| Compound | Symmetry | System | Method | Remark | Result |
|---|---|---|---|---|---|
| 4H-CSi | - | oxygen-scandium pair (O$_{\mathrm{C}}$–Sc$_{\mathrm{Si}}$), 4H polytype, charge 0, spin 1/2, on the hexagonal site of C and the quasi-cubic site of Si, about C1 symmetry, nucleus: Sc with 1 O at 2.05 Å and 3 C at 2.11 to 2.15 Å, part of the defect, 3.05 Å from the atom with the most spin | DD-PBE0 on HSE06 geometries | - | spin-up minus spin-down electron count in the atom's Voronoi cell 0.096 electrons |
| bilayer of GaSe-type Ga2SeTe (Te-Ga-Ga-Se from the bottom) on ZrSe2 in AbC AccA stacking | - | stacking listed bottom to top, anions in uppercase, layers strained to a common in-plane lattice constant | optB86b-vdW | not checked against measurements; rough, as the gap is nearly or fully closed | electrostatic potential jump from the vacuum below to the vacuum above 20.5 mV; interlayer shear frequency ω$_{S}$ in the rigid-layer model 15.3 cm⁻¹; interlayer breathing mode of rigid layers 29.0 cm⁻¹ |
| pristine Al(111) | - | F atom (in F4Mo; bonded to Mo) of reacted MoF6 (split into F4Mo (on Al) and 2 × F (on Al)), at a coverage of 0.91/nm² | RPBE ΔSCF on r2SCAN+rVV10 geometries | its lab check passed, but had no case like this; other products may be lower | F 1s core-level binding energy (CLBE, Fermi-level reference, aligned to one measured peak) 683.74 eV |
| O vacancy in the interfacial region between HfO$_{2}$ and the In-terminated InP(001) substrate | - | 0.3 Å into the amorphous HfO2 from interface 1, the upper cation-terminated (001) face of InP against HfO2, at a site bonded to 1 Hf + 2 In | HSE06 | one site in one model; one charge is only metastable; includes a wider rearrangement of the stack; not converged with the cell's size; a lower structure may be missing; this method missed its lab check; includes rebonding | ΔQ between the relaxed geometries of charge states +2 and 0 25.1 amu^½ Å |
| amorphous oxide with a metal composition of In:Ga:Zn = 2:3:1 | - | O atom (bonded to 2 Ga and 1 Zn; 2.76 Å from the defect) at interstitial H (charge -1; as a hydroxyl; nearest metals Zn at 2.3 Å, Ga at 2.5 Å, In at 2.7 Å, In at 3.0 Å and Ga at 3.1 Å) | r²SCAN | not checked against measurements; a learned potential made the glass; it may ionize in a larger cell; metals trap two of the electrons, and in HSE06 such forms are almost never as stable as charge +1; includes a lasting rearrangement of the glass; without the cell's charged background, about 0.2 eV higher per unit of positive charge; with the core hole its sign may differ | O 1s binding energy shift in the initial-state approximation, relative to the O mean in the pristine film -0.18 eV; initial-state oxygen 1s core-electron binding energy minus that of the same atom without the defect -0.04 eV |
| baddeleyite (O$_{2}$Zr) | - | chlorine-scandium pair (Cl$_{\mathrm{O}}$–Sc$_{\mathrm{Zr}}$), charge +1, spin 1/2, on the O site with 3 Zr at a mean 2.09 Å, about C1 symmetry, nucleus: Zr with 7 O at 2.04 to 2.27 Å, 2.18 Å from the atom with the most spin | HSE06 | this charge is never the stable one; the isotropic part is numerically unsure by about 3 MHz; the isotropic part lacks core polarization | ⁹¹Zr isotropic hyperfine coupling constant 8.98 MHz |
| zincblende AsGa | No. 216 | gallium-vacancy pair (Ga$_{\mathrm{As}}$–V$_{\mathrm{As}}$), global-minimum configuration found for each charge state | DD-r2SCAN | - | (0/-1) charge transition level above the VBM 0.51 eV; rate of change with pressure of E$_{T}$ − E$_{V}$ for the (0/-1) level 13 meV/GPa; linear pressure coefficient of E$_{CBM}$ − ε(0/-1) 101 meV/GPa |
| interstitial O in amorphous Ga-Zn oxide (Ga:Zn = 1:2) | - | at a site where it rests at charge 0 as a peroxide ion, with O bonded to Ga at 1.86 Å, Zn at 2.09 Å, and O bonded to Zn at 1.91 Å, Zn at 2.12 Å | HSE06 (relaxed in HSE06) | a learned potential made the glass; not checked against measurements, and a related check on crystals missed; one site in one model | (0/-2) charge transition level above the VBM 1.41 eV |
| Al(N(CH3)2)3 adsorbed on Al/Ni-terminated NiAl(110) precovered with 2.4 dmap per nm² | - | 1.64 nm² cell, dmap: 1-dimethylamino-2-propoxide | rev-vdW-DF2 | this method missed its lab check on clean surfaces; the surface itself rearranges; the layer rearranges into a higher form than its reference, and a lower one may exist; the layer has a lower arrangement that the search missed | surface binding energy of the adsorbate, E$_{b}$ (negative if bound) -0.83 eV; change in adsorption energy relative to the clean surface (positive = weaker binding) 1.74 eV |
| Si$_{2}$Cl$_{6}$ adsorbed on Si-terminated NbSi$_{2}$(10$\bar{1}$2) precovered with 5.2 Br per nm² | - | 1.53 nm² of surface per periodic cell | rev-vdW-DF2 | the surface itself rearranges | net charge of the adsorbed species by Bader analysis -0.03 e; work function change upon adsorption, ΔΦ -0.11 eV; highest harmonic vibrational frequency of the adsorbate 594 cm⁻¹ |
| gaseous Nb(tBu)F4 | - | name: (tert-butyl)tetrafluoroniobium | binary-encounter-Bethe (BEB) theory on Hartree-Fock orbitals with an ωB97M-V threshold | not checked against measurements | peak value of the total electron ionisation cross-section Q$_{ion}$ 16.5 Å²; incident electron energy at maximum ionization cross section 96 eV |
| orthorhombic (Pca2_1) HfO$_{2}$(001) ferroelectric capacitor with Pt(110) electrodes at zero bias | - | 8 cation planes thick, fcc Pt strained to fit the film, abrupt single-domain model, polarization counted from cubic fluorite, polarized from bottom to top, with one O moved from the film's outermost layer into the electrode at the bottom interface, one per 79 Å², neutral cell, planes counted from the interface that the polarization points away from | r2SCAN+rVV10 | not checked against measurements; the electrode is strained by up to 6.2%; an electrode reconstructed; the defect may be spread over several sites | band shift ΔE in cation layer 1 (defective minus pristine, Fermi levels aligned) 0.06 eV; band shift ΔE in cation layer 2 (defective minus pristine, Fermi levels aligned) 0.00 eV; band shift ΔE in cation layer 3 (defective minus pristine, Fermi levels aligned) -0.04 eV; band shift ΔE in cation layer 4 (defective minus pristine, Fermi levels aligned) -0.06 eV; band shift ΔE in cation layer 5 (defective minus pristine, Fermi levels aligned) -0.10 eV; band shift ΔE in cation layer 6 (defective minus pristine, Fermi levels aligned) -0.13 eV |
| heterobilayer of monolayer H-WTe$_{2}$ over a polar monolayer of CuInP$_{2}$S$_{6}$ | - | √3×√3 on 1×1 cells, rotated by 30°, the polar layer strained to fit, the polar layer's dipole away from H-WTe2, which lies on its side without the Cu | rev-vdW-DF2 | not checked against measurements | V(top vacuum) − V(bottom vacuum) -0.294 V |
| α-Al$_{2}$O$_{3}$ | - | germanium-lanthanum pair (Ge$_{\mathrm{Al}}$–La$_{\mathrm{Al}}$), charge +2, spin 1/2, about C1 symmetry, nucleus: Ge with 6 O at 1.87 to 1.94 Å, part of the defect, 5.34 Å from the atom with the most spin | r2SCAN on HSE06 geometries | the isotropic part lacks core polarization | isotropic ⁷³Ge hyperfine constant 0.36 MHz; ⁷³Ge anisotropic hf coupling A$_{aniso}$ (A∥ = A$_{iso}$ + 2A_aniso) -0.02 MHz |
| t-HfO$_{2}$:La (P42/nmc) with 6.25% La on the cation sublattice and 1.56% charge-compensating V_O on the O sublattice | - | in-plane cell vectors of the polar phase's (111) plane scaled by -3% biaxial strain, own orientation of lowest energy, one special quasi-random Hf$_{30}$La$_{2}$O$_{63}$ cell | LDA | the same calculation in r2SCAN+rVV10 missed its lab check; the tetragonal cell is distorted, and is tetragonal only on average | energy referenced to the polar Pca21 film -22.5 meV per formula unit |
| reaction Al(CH$_{3}$CH(CH$_{2}$)CH$_{3}$)2(CH$_{2}$CHCH$_{2}$)* = Al(CH$_{3}$CH(CH$_{2}$)CH$_{3}$)2* + CH$_{2}$CHCH$_{2}$* on the Ni$_{2}$Al$_{3}$(10$\bar{1}$1) surface terminated by Al | - | - | rev-vdW-DF2 | this method puts whole depositions too far uphill | reaction energy with each species adsorbed separately -0.53 eV |
| a-C:H (36 at.% H, C$_{96}$H$_{54}$) | - | reaction C=C + HCl → C(Cl)-CH of one molecule with one C=C bond, at one 1.34 Å bond picked for a low transition state, with the attacked C bonded to 3 C, and the double bond's other C to 1 H and 2 C at angles of 110° and 126° to the bond, with the molecule beside it, before it reacts | r2SCAN+rVV10 | the glass is a bond-switching model | net atomic charge on the attacked C (Bader) -0.17 e; AIM charge on the double bond's other C 0.01 e; net Bader charge on the reacting molecule's Cl -0.41 e; Bader charge on the transferred H atom 0.34 e |
| polar o-phase (Pca21) HfO$_{2}$ (101) film with 8 layers of metal ions and vacuum on both sides | - | polar axis [001], Cl-substituted surfaces, 1 O per 36 Å² on each face exchanged for 2 Cl apiece | one-shot HSE06 on r2SCAN+rVV10 orbitals and geometries | not checked against measurements | E(parent bulk) − E(monoclinic P21/c bulk) 71.9 meV per cation |
| polar orthorhombic (Pca21) Hf0.5Zr0.5O2 with N on 3.12% of the anion sites and compensating vacancies on 1.56% of the O sites | - | (111) film at -2% biaxial strain, one quasi-random Hf16Zr16O61N2 cell, uniform polarization reversal with oxygen crossing the cation planes, through Pbcm | r2SCAN+rVV10 | - | average relative displacement of anions and cations on polarization reversal 0.687 Å; mean effective charge of an anion over its switching displacement -2.01 e |
| GaAl3P4 | P-43m | Zn on Al's site, an ordered alloy | HSE06 | a further charge may be stable; not checked against measurements | highest stable charge state 0.00 e; q$_{min}$ (lowest stable charge state) -1 e |
| Ga$_{2}$O$_{3}$ with an amorphous structure | - | Ga atom (bonded to 4 O; 3.24 Å from the defect) at an O vacancy holding one H (charge +1; as H on metal; the missing O was bonded to 3 Ga; nearest metals Ga at 1.9 Å, Ga at 2.2 Å, Ga at 2.2 Å, Ga at 3.2 Å and Ga at 3.4 Å) | r²SCAN | not checked against measurements; a learned potential made the glass; without the cell's charged background, about 0.2 eV higher per unit of positive charge; with the core hole its sign may differ | Ga 1s binding energy shift in the initial-state approximation, relative to the Ga mean in the pristine film 0.26 eV; initial-state gallium 1s core-electron binding energy minus that of the same atom without the defect 0.13 eV |
| amorphous-phase GeSe$_{2}$ | - | one CH4 molecule, at one cell's bottleneck, in a ring of 10 Ge and 10 Se atoms, centred 2.56 Å from the nearest atom of the undisturbed glass, closest contact H to Se 2.61 Å | r2SCAN on r2SCAN+rVV10 geometries | not checked against measurements; a learned potential made the glass | permeation activation energy E$_{P}$ (maximum along the most favorable pathway through the glass, measured from the free gas) 0.79 eV; activation energy for diffusion, from the most stable site to the top of the easiest path through the glass 0.75 eV |
| 4H-SiC (P63mc) with Mg on 2.78% of the C sites (1.3×10²¹ cm⁻³) | - | periodic array of neutral dopants, site beside 4 Si (quasi-cubic), at the undoped r2SCAN lattice, site symmetry 1, no spin-orbit coupling | r²SCAN | not checked against measurements; another form is close in energy, and other methods may prefer it | ΔE of the lowest split CBM level (doped minus undoped) -0.927 eV; spectral weight of the lowest level of the split conduction band edge 15 %; change in energy on doping of the second-lowest level arising from the conduction band edge splitting -0.087 eV; spectral weight of the second-lowest level of the split conduction band edge 12 %; 3rd-lowest CBM sublevel shift (doped minus undoped) 0.027 eV; SW of the third-lowest conduction-band-edge sublevel 44 % |
| H interstitial near the polar-face interfaces of SiO$_{2}$ on 4H-SiC, model 3 | - | SiO$_{2}$/4H-SiC interface 1 (Si face, (0001)), 4.9 Å into the 4H-SiC, bonded to 1 C and 1 Si for q = +1, to 3 Si for q = -1 | TASK | one site in one model; the same calculation in HSE06 missed its lab check | defect effective U parameter centered on charge state 0 -1.54 eV |
| AbC/AbC-stacked ZrSSe over HfSe$_{2}$ (S, Zr and Se planes from the bottom up) | - | stacking listed bottom to top, anions in uppercase, layers strained to a common in-plane lattice constant | rev-vdW-DF2 | not checked against measurements; sensitive to the choice of valence shells | spacing of the atomic planes bounding the van der Waals gap 2.966 Å |
| bare Re(0001) | - | ordered monolayer of the carboxylic acid C19H38O2 (R-COOH → RCOO* + ½ H2, R = octadecyl) | optB88-vdW on rev-vdW-DF2 geometries | not checked against measurements; a small difference, which magnifies errors | differential reaction energy per molecule from 3.81 to 4.36 molecules/nm² (negative = favorable) -3.7 eV; differential reaction energy per molecule from 4.36 to 5.08 molecules/nm² (negative = favorable) -3.1 eV |
| gas-phase dissociative ionization e⁻ + CoCp(CO)(NMe3) → Co(CO)(NMe3)⁺ + Cp + 2 e⁻ | - | - | PBE0-D3(BJ)//ωB97X-D3(BJ) | not checked against measurements; the double hybrid and the other functionals disagree; a ground state's spin is unsure | 0 K thermochemical threshold energy 8.44 eV |
| amorphous In-Ga-Zn oxide (In:Ga:Zn = 1:3:6) | - | O atom (bonded to 2 In and 2 Zn; 3.87 Å from the defect) at an O vacancy (charge +2; the missing O was bonded to 3 In and 1 Zn; nearest metals Zn at 2.4 Å, In at 2.4 Å, In at 2.5 Å, In at 2.7 Å and In at 2.9 Å) | r²SCAN | such values missed their lab check; a learned potential made the glass; includes a lasting rearrangement of the glass | NQCC C_Q for ¹⁷O -2.95 MHz; electric field gradient asymmetry parameter 0.77 |
| bare TiN(100) | - | C atom (in C6H14N; bonded to H, N and 2 C; one of 2 alike) of the adsorbed product of the step SiH3(NiPr2) → SiH3* + NiPr2*, coverage 0.86 per nm² | r2SCAN ΔSCF on r2SCAN+rVV10 geometries | not checked against measurements; the product may have lower forms; the hole is probably overscreened in this small cell | core-level C 1s binding-energy shift (relative to C bonded to H, N and 2 C in gaseous SiH3(NiPr2), after adding the adsorbate-free surface's work function) -2.27 eV; final-state (screening) part of the C 1s shift (relative to C bonded to H, N and 2 C in gaseous SiH3(NiPr2), after adding the adsorbate-free surface's work function) -1.79 eV |
| cubic BN (F-43m) with Ge on 3.12% of the N sites (2.7×10²¹ cm⁻³) | - | periodic array of neutral dopants, at the undoped r2SCAN lattice, site symmetry 3m, no spin-orbit coupling | TASK on r2SCAN geometries | not checked against measurements; another form is close in energy, and other methods may prefer it | normalised unfolded VB group velocity vs. the undoped VB, at the one-hole-per-dopant Fermi level 0.85; spectral weight retained by the unfolded valence band at the level one hole per dopant would reach 68 %; Ge-projected weight of the valence band at the energy reached by one hole per dopant 1.6 %; percentage of valence-band character on the replaced atom in the pristine host at the Fermi energy set by one hole per dopant 2.7 % |
| trigonal CTa$_{2}$ | No. 164 | germanium-on-tantalum substitution (Ge$_{\mathrm{Ta}}$) | r²SCAN | not checked against measurements | solution energy of Ge relative to bulk Ge and bulk Ta 3.53 eV |
| α-GaN | - | nitrogen-nitrogen pair (N$_{\mathrm{i}}$–N$_{\mathrm{i}}$), charge +1, C1 symmetry, local vibrational mode: the 3rd highest of 7, shared by the defect's N and N | RPBE at r2SCAN's lattice | - | harmonic vibrational frequency 1075 cm⁻¹ |